First-principles data

ωB97M-V/SMD//B3LYP-D4 predicts that the second transition state in the aqueous oxidation of the Si-Si bond of Si(OH)F-Si on an edge of a ten-atom cage cut from silicon and capped with H, as on a (100) face (a cluster model of silicon) by peracetic acid with HF (3 further explicit waters, etchant at 1 mol/L, its parts already together, multistep oxidation; at this point: H transfer) has a Wiberg bond index of the Si–Si bond to the leaving group of 0.88, an IAO partial charge of the central Si of 1.16 e and an IAO charge on the leaving Si of -0.01 e.

harmonic transition-state theory on r2SCAN+rVV10//rev-vdW-DF2 predicts that the elementary step Rh(MeNC(Me)NMe)(CO)₂* → Rh(CH₃NC(CH₃)NCH₂)(CO)₂* + H* on a NH-precovered (5.7 nm⁻²) Rh(111) slab (1.57 nm² cell, Me-amd: N,N'-dimethylacetamidinate) (remark: the same calculation in rev-vdW-DF2 missed its lab check on clean surfaces' barriers; the slab's lower magnetic state isn't used; may be too fast, as any rise to the separated fragments isn't counted) has a 200 °C forward rate constant, log10(k/s⁻¹) of 5.9, a 300 °C forward rate constant, log10(k/s⁻¹) of 6.8, a 400 °C forward rate constant, log10(k/s⁻¹) of 7.4 and a log10 γ (reaction probability per gas-phase collision with the surface, no blocking by the layer, 300 °C) of 0.0.

HISS predicts that O vacancy with added Cl near the amorphous HfO₂/amorphous SiO₂ interface (0.3 Å deep in a-HfO₂, measured from interface 1) (remark: one site in one model; a lower structure may be missing; not checked against measurements) has a binding energy of Cl relative to a free Cl atom (positive if bound), Fermi level at the VBM of amorphous HfO₂ of -0.19 eV and a chlorine binding energy (positive when bound, relative to the free atom) for a midgap Fermi level in amorphous HfO₂ of 2.98 eV.

PBEsol gives Zr diffusion along the Σ13 (320)[001] symmetric tilt grain boundary in fcc Cu (remark: the same calculation in r2SCAN missed its lab check) an E(substitutional Zr) − E(most stable Zr state there) of 0.00 eV, a relative energy of the substitutional Zr–vacancy pair on Cu sites, referenced to the most stable Zr state there of 0.04 eV and a ΔE of the Zr interstitial or interstitialcy vs. the most stable Zr configuration there of 0.07 eV.

r2SCAN+rVV10 gives Si₀.₅Ge₀.₅(100)-(2×1) with one H per dimer atom, at an adsorbed HCl amount of 4.9 nm⁻² (1.23 nm² supercell) (remark: a rebuilt layer, which a real surface needn't reach; one random arrangement of the alloy) a mean Bader charge before modification of surface Si bonded to 1 H of the added atoms of 0.50 e.

transition-state theory on HSE06-D3(BJ)//r2SCAN+rVV10 gives the reaction AlCH3(g) + H* → AlH(CH3)* (insertion in a surface bond) at a surface N atom on GaN(0001̄) surface with hydrogen adatoms (fractional H surface coverage 0.75, slab supercell with 1.05 nm² surface area per side) (remark: not checked against measurements) a common logarithm of the rate constant in s⁻¹ for the adsorbed reactant to cross the barrier at 700 °C of 8.9, a common logarithm of the rate constant in s⁻¹ for the adsorbed reactant to cross the barrier at 900 °C of 9.7 and a common logarithm of the rate constant in s⁻¹ for the adsorbed reactant to cross the barrier at 1100 °C of 10.2.

r2SCAN predicts that a zirconium-on-silicon substitution neighboring the oxygen vacancy in quartz (SiO₂) (#154) (overall spin moment 0 μB when the defect charge is 0, 1 μB when it is -1) (remark: such values missed their lab check) has a lattice relaxation energy in charge state 0, starting from the relaxed structure of charge state -1 of 1.04 eV, a Huang–Rhys factor for lattice relaxation after the charge-state change -1 → 0, evaluated in charge state 0 of 24, an accepting-mode phonon energy ħΩ for charge state 0, along the 0/-1 configuration coordinate of 33 meV, a lattice relaxation energy in charge state -1, starting from the relaxed structure of charge state 0 of 1.01 eV, a Huang–Rhys factor for lattice relaxation after the charge-state change 0 → -1, evaluated in charge state -1 of 23 and an accepting-mode phonon energy ħΩ for charge state -1, along the 0/-1 configuration coordinate of 33 meV.

r2SCAN molecular dynamics gives the W PKA in WSe₂ (tungsten selenide) (2H polytype, bonded to 6 Se, 150-atom cell at 0 K, r2SCAN+rVV10 lattice, recoil about 3° off [1̄010] and 38° from a bonded neighbour, impact parameter 1.6 Å to the W atom 2.9 Å ahead) (remark: not checked against measurements) a displacement threshold Td for residual damage of any type of 41.0 eV and a threshold displacement energy for Frenkel pair formation (not necessarily involving the struck atom) of 41.0 eV.

r2SCAN molecular dynamics predicts that one impact of a neutral 25 eV Ar atom on bare Al(100) slab (incident perpendicular to a 0 K slab, targeted 0.1 Å from the uppermost Al atom, undeflected path passing 0.10 Å from a top Al atom and 1.90 Å from one 2.1 Å below the top, depths positive below and negative above the uppermost host atom) (remark: one trajectory, not a mean) has an increase in potential energy at t = 1.2 fs of -0.02 eV, an increase in potential energy at t = 7.1 fs of 0.05 eV, an increase in potential energy at t = 13 fs of 0.53 eV, an increase in potential energy at t = 19.1 fs of 2.55 eV, an increase in potential energy at t = 26 fs of 11.01 eV and an increase in potential energy at t = 27.5 fs of 10.37 eV.

r2SCAN gives an O atom (bonded to 1 In, 1 Ga and 2 Zn; 3.72 Å from the defect) at an O vacancy holding one H (charge -1; as H on metal; the missing O was bonded to 1 Ga and 2 Zn; nearest metals Zn at 1.2 Å, Zn at 1.8 Å, Ga at 1.9 Å, Zn at 3.3 Å and Ga at 3.8 Å) in low-density non-crystalline InGaZnO₄ (mass density 5.53 g/cm³) (remark: not checked against measurements; a learned potential made the glass; it may ionize in a larger cell; metals trap two of the electrons, and in HSE06 such forms are almost never as stable as charge +1; without the cell's charged background, about 0.2 eV higher per unit of positive charge; with the core hole its sign may differ) an O 1s BE shift (initial state only) vs. mean O BE of the defect-free film of 0.28 eV and an O 1s binding energy shift in the initial-state approximation, relative to the same atom without the defect of -0.11 eV.

G0W0@ωB97X-D3(BJ)//ωB97X-D3(BJ) gives gaseous CuCp(SMe2) (name: (cyclopentadienyl)(dimethyl sulfide)copper) (remark: not checked against measurements) a binding energy of the occupied level numbered 1 from the HOMO, degenerate sets counted once of 7.0 eV, a binding energy of the occupied level numbered 2 from the HOMO, degenerate sets counted once of 8.7 eV, a binding energy of the occupied level numbered 3 from the HOMO, degenerate sets counted once of 9.1 eV, a binding energy of the occupied level numbered 4 from the HOMO, degenerate sets counted once of 9.3 eV, a binding energy of the occupied level numbered 5 from the HOMO, degenerate sets counted once of 9.5 eV and a binding energy of the occupied level numbered 6 from the HOMO, degenerate sets counted once of 10.6 eV.

RPBE//rev-vdW-DF2 predicts that the reaction HfHCpN* → HfH(Cp)* + N* on Hf/N-terminated HfN(100) (remark: this method puts whole depositions too far uphill) has a reaction energy relative to isolated adsorbed species, without coadsorbate interactions of 2.51 eV.

LAK on r2SCAN geometries predicts that a Zn atom (neighbours O at 1.99, 2.00 and 2.03 Å; H at 1.61 Å; nearest metal Zn at 2.89 Å; 1.61 Å from the defect) at an O vacancy holding one H (charge -1; as H on metal; the missing O was bonded to 2 Ga and 2 Zn; nearest metals Zn at 1.8 Å, Zn at 2.2 Å, Ga at 2.7 Å, Ga at 3.1 Å and Ga at 3.4 Å) in amorphous In-Ga-Zn-O (In:Ga:Zn = 1:3:6) (remark: such values missed their lab check; a learned potential made the glass; it may ionize in a larger cell; metals trap two of the electrons, and in HSE06 such forms are almost never as stable as charge +1) has a ⁶⁷Zn NQCC (C_Q) of 33.8 MHz and an EFG asymmetry parameter η of 0.45.

LDA on PBEsol geometries predicts that randomly placed Co atoms on Ni sites in NiSi (Pnma) (3.1 per 100 lattice sites, or 6% of the Ni sites) has a DOS at EF of 0.27 states/(eV atom).

PBEsol at r2SCAN's lattice gives a silver-on-zinc substitution neighboring a sulfur-on-oxygen substitution in ZnO (zinc oxide) (almost C_3v-symmetric defect with charge 0) a mean separation of the defect's sulfur atom from 3 neighbouring zinc atoms of 2.252 angstrom.

CCSD(T)//ωB97X-D3(BJ) predicts that the gas-phase dissociative electron attachment e⁻ + HfCl2(OMe)2 → HfCl(OMe)2 + Cl⁻ (remark: not checked against measurements) has a thermochemical threshold at 0 K of 1.80 eV.

r2SCAN gives C on O's site with added H near the interface of amorphous SiO2 on amorphous InGaZnO4 (model 2) (3.7 Å into the amorphous InGaZnO4 from interface 1) (remark: one site in one model; includes a wider rearrangement of the stack; an unsure charge correction; the passivant doesn't stay bonded at the defect; its depth differs with its charge; not checked against measurements) a binding energy of H relative to a free H atom (positive if bound), Fermi level at the VBM of amorphous InGaZnO₄ of 3.83 eV, a hydrogen binding energy (positive when bound, relative to the free atom) for a midgap Fermi level in amorphous InGaZnO₄ of 3.07 eV and a hydrogen binding energy (positive when bound, relative to the free atom) for EF at the bottom of the conduction band of amorphous InGaZnO₄ of 2.32 eV.

DD-r2SCAN gives a tantalum-on-hafnium substitution neighboring the hydrogen interstitial in HfZrO₄ (hafnium zirconium oxide) (#7) (ordered alloy, ground-state structure in each charge state) (remark: not checked against measurements) an Ω_rel at q = 0 of -1.2 Å3, a biaxial strain coefficient of the formation energy, (001) plane, tensile strain positive, charge state q = 0 of 25 meV/% and a formation energy change per unit tensile strain under [100] uniaxial stress, defect charge 0 of 26 meV/%.

binary-encounter-Bethe (BEB) theory on Hartree-Fock orbitals with an ωB97M-V threshold gives gaseous MoCl5(NCO) (name: pentachloro(isocyanato)molybdenum) (remark: not checked against measurements) a Maxwellian electron-impact ionization rate coefficient at Te = 2 eV of 2.6e-16 m³/s.

HSE06 ΔSCF on r2SCAN+rVV10 geometries predicts that a Cl atom (bonded to 2 Ga of the surface) of reacted BCl3 (split into BCl2 (on Ga and O) and Cl (on Ga)) on β-Ga₂O₃ (010) surface without adsorbates (surface coverage 0.73 nm⁻²) (remark: its lab check passed, but had no case like this; the surface is metastable, as it has a lower form; other products may be lower) has a Cl 2p3/2 binding energy (referenced to the vacuum level of the adsorbate-free surface, calibrated to one measured line) of 205.20 eV.

LAK on r2SCAN geometries predicts that an O atom (bonded to 2 In, 1 Ga and 1 Zn; 3.23 Å from the defect) at interstitial H (charge -1; as a hydroxyl; nearest metals Ga at 2.2 Å, Ga at 2.7 Å, Ga at 2.7 Å, Ga at 2.8 Å and In at 3.0 Å) in amorphous In-Ga-Zn-O (In:Ga:Zn = 1:4:1) (remark: such values missed their lab check; a learned potential made the glass; metals trap two of the electrons, and in HSE06 such forms are almost never as stable as charge +1; includes a lasting rearrangement of the glass) has a nuclear quadrupole coupling constant C_Q of ¹⁷O of -2.79 MHz.

r2SCAN+rVV10 predicts that the reaction Se-Se + CH3OH → Se-OCH3 + H-Se of one molecule with one Se-Se bond in GeSe₂ glass (at one 2.38 Å bond picked for a low transition state, with the attacked Se bonded to 1 Ge and 1 Se, and the leaving Se to 1 Ge and 1 Se at an angle of 96° to the bond) (remark: not checked against measurements; a learned potential made the glass; counted from a lower form of the glass) has a pre-reaction complex (PRC) formation energy from the free gas molecule and the empty glass host of -0.67 eV.

TASK on r2SCAN geometries predicts that β-Ga₂O₃ (space group C2/m) doped with 6.3×10²⁰ cm⁻³ V substituting for 1.67% of the Ga (neutral dopant in a periodic supercell, site coordinated by 6 O, undoped r2SCAN lattice parameters, without SOC) (remark: not checked against measurements) has an average energy above EV of the second-lowest minority-spin V d-derived level in the CB of 6.38 eV, an onset of the second-lowest minority-spin V-d level in the conduction band above E_VBM of 6.18 eV, a highest energy of the second-lowest minority-spin vanadium d level in the conduction band above the valence-band top of 6.63 eV, an occupied fraction of the second-lowest minority-spin V d-like level in the CB of 0.0 % and a V projection of the second-lowest V d level in the minority-spin conduction band of 67 %.

DD-RSH-CAM gives a phosphorus-on-oxygen substitution in rhombohedral TiBaO₃ (#160) (remark: this charge state isn't settled) a distance between P and its nearest neighbor O in the +7 charge state of 1.51 angstrom, a P dopant offset from the lattice site at q = +7 of 1.04 angstrom, a distance between P and its nearest neighbor O in the +5 charge state of 1.53 angstrom, a P dopant offset from the lattice site at q = +5 of 1.51 angstrom, a distance between P and its nearest neighbor O in the +3 charge state of 1.61 angstrom and a P dopant offset from the lattice site at q = +3 of 1.27 angstrom.

CCSD(T)//ωB97X-D3(BJ) predicts that the vapor-phase conversion of HfCl₄ and SiF₄ into HfCl₃F and SiClF₃ by exchange of ligands (remark: not checked against measurements) has a reaction enthalpy ΔHr (298 K) of 39.6 kJ mol⁻¹.

r2SCAN gives Ru-site W in amorphous Ru₄₆W₂₈N₂₆ (avg. over sites) (remark: not checked against measurements; a learned potential made the glass; only 1 site gave a value; sites were chosen for an easy hop of the host's atom) a binding energy to a neighboring Ru vacancy (positive = attractive) of 0.04 eV and an Ea(vacancy hop) − Ea(Ru self-hop), from barrier difference minus vacancy binding of -0.55 eV.

r2SCAN+rVV10 predicts that a 3-atom Nb cluster on bare β-Si3N4(0001) (lowest flat-lying form) (remark: the surface is metastable, as it has a lower form) has a shortest Nb-Nb distance in the cluster of 2.43 angstrom, a d_min(N_surf) of 1.95 angstrom, a Σq_Bader over the cluster atoms of 3.27 e, a net spin magnetisation of the cluster by Hirshfeld partitioning of 1.6 Bohr magnetons and an adhesion energy from a single-point free-cluster reference at the supported geometry (positive if bound) of 15.67 eV.

optB88-vdW//rev-vdW-DF2 predicts that the reaction Ni(CH2CHCH2)(Cp)* → Ni(CH2CCH2)(Cp)* + H* on Si-terminated NiSi2(111) precovered with 5.2 I per nm² (supercell area of 1.15 nm²) (remark: the same calculation in rev-vdW-DF2 missed its lab check on clean surfaces' barriers; it binds differently on the clean surface; the clean surface's value is doubtful) has a change in apparent activation energy relative to the clean surface, both measured from the gas phase of 0.74 eV.

PBEsol on HSE06 geometries predicts that a cobalt-on-lanthanum substitution in hexagonal La₂O₃ (#164) (charge 0, spin 2, about Cs symmetry, nucleus: O with 1 Co at 1.95 Å and 3 La at 2.48 to 2.53 Å, 1.95 Å from the atom with the most spin) has an a_iso(¹⁷O) of -9.29 MHz, a ¹⁷O anisotropic HFCC A_aniso (A∥ = A_iso + 2A_aniso) of 3.42 MHz, a ¹⁷O quadrupolar coupling constant CQ of -2.79 MHz and a Voronoi spin population of the atom of 0.183 electrons.

RPBE//rev-vdW-DF2 gives MoBr₂_ads + H_ads → MoBr_ads + HBr_ads on mixed Mo/Si-terminated tetragonal MoSi₂(110) (remark: this method puts whole depositions too far uphill) a reaction energy relative to isolated adsorbed species, without coadsorbate interactions of 1.52 eV.

r2SCAN on HSE06 geometries gives a substitutional yttrium impurity in cubic diamond (C) (charge 0, spin 1/2, about Cs symmetry, nucleus: Y with 12 C at 1.94 to 2.65 Å, part of the defect, 1.94 Å from the atom with the most spin) a Voronoi spin population of the atom of 0.118 electrons.

rev-vdW-DF2 predicts that the reaction Al(acac)(CH3)2* → Al(CH3)2* + acac* on Co(0001) (acac: acetylacetonate) (remark: this method puts whole depositions too far uphill) has a reaction energy relative to isolated adsorbed species, without coadsorbate interactions of 0.70 eV.